| compound | space group | theory | result |
|---|---|---|---|
| hexagonal lanthanum rhodium germanide (LaRh3Ge2) | P6/mmm, No. 191 | r2SCAN | electrons per atom (filled shells, La 5d) 2.0; band centre from the Fermi level (filled shells, La 5d) -2.88 eV; electrons per atom (filled shells, La 4f) 0.2; band centre from the Fermi level (filled shells, La 4f) -2.06 eV; electrons per atom (filled shells, Rh 4d) 8.4; band centre from the Fermi level (filled shells, Rh 4d) -2.81 eV |
| K4NiP2S8 | P-1 | r2SCAN+rVV10 | nearest neighbours (P–S) 2.01 Å; nearest neighbours (Ni–S) 2.21 Å; nearest neighbours (K–S) 3.09 Å |